First-principles data

According to LC-ωPBE-D3(BJ)/SMD//B3LYP-D4, the aqueous cleavage of the Si-O bond of Si(OH)3-OH by HF2⁻ (6 further explicit waters, etchant at 1 mol/L, an alternative to the lowest path found, associative path) (remark: this method missed its lab check) has a Δ‡G at 25 °C (greatest increase from the reactants or any preceding local minimum) of 60.5 kJ mol⁻¹.
According to LC-ωPBE-D3(BJ)/SMD//B3LYP-D4, aqueous cleavage of the Si-P bond in Si(OH)3-PH2 (cluster model of phosphorus-doped silicon) by OH⁻ (3 additional explicit H₂O, etchant at 1 mol L⁻¹, associative reaction path) (remark: this method missed its lab check) has a Δ‡G at 25 °C (greatest increase from the reactants or any preceding local minimum) of 54.4 kJ mol⁻¹ and a log₁₀(k_TST/s⁻¹) per bond (25 °C, [etchant] = 1 M) of 3.3.
According to r2SCAN-D4/SMD//B3LYP-D4, the aqueous-phase reaction of HF plus HCl with the low-k SiCOH model cluster Si(CH3)2(OH)–OSi(OH)3 that breaks the Si–O bond (3 additional explicit water molecules, 1 M preassociated etchant, associative pathway) (remark: this method missed its lab check) has a Δ‡G at 25 °C (greatest increase from the reactants or any preceding local minimum) of 54.1 kJ mol⁻¹ and a log10(k_Eyring/s⁻¹) per bond at 25 °C with 1 mol/L pre-associated etchant of 3.3.
At the r2SCAN-D4/SMD//B3LYP-D4 level, the aqueous cleavage of the Si-N bond of Si(CH3)(OH)2-NHSiH3 (a cluster model of SiCN) by HF with H3PO4 (3 further explicit waters, etchant at 1 mol/L, its parts already together, associative path) (remark: this method missed its lab check; ωB97M-V's Si-N barriers are far below those from measured etch rates) shows a Δ‡G at 25 °C (greatest increase from the reactants or any preceding local minimum) of 27.2 kJ mol⁻¹ and a log10(k_Eyring/s⁻¹) per bond at 25 °C with 1 mol/L pre-associated etchant of 8.0.
At the ωB97M-V/C-PCM//B3LYP-D4 level, acid attack by aqueous H3O⁺ on the silicon nitride model cluster SiF3-N(SiH3)2 with hydrolysis of its Si–N bond (no additional explicit H2O molecules, 1 mol/L etchant, associative route) (remark: this method missed its lab check; with so few waters the barrier may be far off; ωB97M-V's Si-N barriers are far below those from measured etch rates) shows a Δ‡G at 25 °C (greatest increase from the reactants or any preceding local minimum) of 85.5 kJ mol⁻¹ and a log₁₀(k_TST/s⁻¹) per bond (25 °C, [etchant] = 1 M) of -2.2.
At the r2SCAN-D4/SMD//B3LYP-D4 level, Sc–N bond cleavage in ScCl2(H2O)-NHSc(OH)2(H2O) (a cluster model of ScN) by F⁻ in aqueous solution (3 additional explicit waters, etchant concentration 1 mol/L, via initial coordination of the entering group to the metal) (remark: this method missed its lab check; the metal has fewer neighbors than in many solids, so may react far more easily than its film; the metal may hold too few waters; ωB97M-V's barriers on metals are below measured ones; forms with a further bridge, which can be much lower, were left out) shows a Δ‡G at 25 °C (greatest increase from the reactants or any preceding local minimum) of 50.7 kJ mol⁻¹ and a log₁₀(k_TST/s⁻¹) per bond (25 °C, [etchant] = 1 M) of 3.9.
According to LC-ωPBE-D3(BJ)/SMD//B3LYP-D4, the aqueous oxidation of the Si-Si bond of SiH2(NH2)-SiH3 (a cluster model of silicon-rich nitride) by HO2⁻ (explicit solvation by 3 extra H2O, etchant conc. 1 M, nonconcerted oxidation, alternate mechanism to the lowest found) (remark: this method missed its lab check) has a Δ‡G at 25 °C (greatest increase from the reactants or any preceding local minimum) of 48.2 kJ mol⁻¹.
At the r2SCAN-D4/SMD//B3LYP-D4 level, Zr–O bond cleavage in the zirconium silicate cluster model Zr(OSiH3)2(OH)–OSiH3 by HF with H3O⁺ in aqueous solution (3 further explicit waters, etchant at 1 mol/L, its parts already together, a second alternative to the lowest path found, a path on which the metal first binds the new group) (remark: this method missed its lab check; the vibrations don't confirm a saddle; the metal has fewer neighbors than in many solids, so may react far more easily than its film; the metal may hold too few waters; ωB97M-V's barriers on metals are below measured ones; forms with a further bridge, which can be much lower, were left out) shows a Δ‡G at 25 °C (greatest increase from the reactants or any preceding local minimum) of 45.2 kJ mol⁻¹.
At the r2SCAN-D4/SMD//B3LYP-D4 level, neutral aqueous hydrolysis of Hf(OH)3–OHf(OH)3 (a cluster mimicking HfO2) at the Hf–O bond (in water alone, 1 additional explicit solvent water, hydrolytic cleavage) (remark: this method missed its lab check; the metal has fewer neighbors than in many solids, so may react far more easily than its film; the metal may hold too few waters; ωB97M-V's barriers on metals are below measured ones; forms with a further bridge, which can be much lower, were left out) shows a Δ‡G at 25 °C (greatest increase from the reactants or any preceding local minimum) of 41.9 kJ mol⁻¹ and a log10 of the pseudo-first-order Eyring rate constant per bond in s⁻¹ at 25 °C in pure water of 5.4.
At the ωB97M-V/SMD//B3LYP-D4 level, neutral aqueous hydrolysis of GeH2(SiH3)–SiH3 (a cluster mimicking SiGe) at the Ge–Si bond (direct mechanism in pure water, no adduct, 6 extra explicit H2O, alternative to the lowest-energy path found) (remark: this method missed its lab check; rough, as a constrained structure stands in for a saddle; ωB97M-V's barriers for Ge and SiGe are far above those from measured etch rates) shows a Δ‡G at 25 °C (greatest increase from the reactants or any preceding local minimum) of 192.2 kJ mol⁻¹.
At the DLPNO-CCSD(T)/CBS//B3LYP-D4 plus ωB97M-V/SMD solvation level, Si–Si scission by aqueous NH4⁺/HF2⁻ in SiH(OH)2-SiH3 (Si cluster model) (3 additional explicit water molecules, 1 M preassociated etchant, associative pathway) (remark: this method missed its lab check) shows a Δ‡G at 25 °C (greatest increase from the reactants or any preceding local minimum) of 66.7 kJ mol⁻¹ and a log10(k_Eyring/s⁻¹) per bond at 25 °C with 1 mol/L pre-associated etchant of 1.1.
According to ωB97M-V/C-PCM//B3LYP-D4, the wet chemical oxidation of the Al-As bond in AlAs (cluster model Al(OH)2(H2O)-AsH2) by aqueous Br2 (microsolvated by 3 additional H2O, c(etchant) = 1 mol/L, oxidation in multiple steps) (remark: this method missed its lab check; rough, as its top isn't a saddle; the metal has fewer neighbors than in many solids, so may react far more easily than its film; the metal may hold too few waters; ωB97M-V's barriers on metals are below measured ones) has a Δ‡G at 25 °C (greatest increase from the reactants or any preceding local minimum) of 15.0 kJ mol⁻¹ and a log₁₀(k_TST/s⁻¹) per bond (25 °C, [etchant] = 1 M) of 10.2.